Sr4BiI5 [C2/m], vacant iodine site (Va_I), site multiplicity 4, Wyckoff letter i, coordinates 0.33, 0, 0.65
functional: r2SCAN+rVV10 with HSE06 band edges
transition level above valence band (+1/0): 1.07 eV
transition level below conduction band (+1/0): 0.91 eV

Au3SnP7 [P21/m], interstitial H
functional: HSE
remark: further charges may be stable
transition level above valence band (+1/-1): 0.43 eV
transition level below conduction band (+1/-1): 0.04 eV

Nb2Al0.25Ga0.75C [P6_3/mmc], random solid solution
functional: r²SCAN
formation energy: -0.60 eV per atom

AgPS [Pnma], bromine replacing sulfur (Br_S)
functional: DD-RSH-CAM
transition level above valence band (+1/0): 0.56 eV
transition level below conduction band (+1/0): 0.43 eV
transition level above valence band (0/-1): 0.70 eV
transition level below conduction band (0/-1): 0.30 eV

LaTa3O9 [C2/m], antisite lanthanum on the tantalum sublattice (La_Ta), Wyckoff position 4i (0.25, 0, 0.73), at the chemical potential limit that most favours the defect
functional: r2SCAN with HSE06 band edges
formation energy with Fermi level in mid gap: 3.32 eV

Tm3B5O12 [Pmna], oxygen self-interstitial (O_i)
functional: r2SCAN with HSE06 band edges
unpaired electrons (charge +2): 0.00
unpaired electrons (charge +1): 1
unpaired electrons (charge 0): 0.00
unpaired electrons (charge -1): 1
unpaired electrons (charge -2): 0.00

NaCa2Si3O8(OH) [P-1], Al on Si's site, site 2i at 0.15 0.55 0.78
functional: r2SCAN with HSE06 band edges
zero phonon line (electron capture at charge 0): 5.67 eV
relaxation energy (electron capture at charge 0): 2.68 eV
mean phonon energy (electron capture at charge 0): 56 meV
lower bound on the Huang Rhys factor (electron capture at charge 0): 47.6
classical barrier to nonradiative capture (electron capture at charge 0): 0.83 eV
emission peak if radiative (electron capture at charge 0): 2.99 eV

Mg2GeO4 [Imma], antimony replacing germanium (Sb_Ge), in the growth environment that most promotes this defect
functional: r2SCAN with HSE06 band edges
remark: further charges may be stable
formation energy with Fermi level in mid gap: -0.42 eV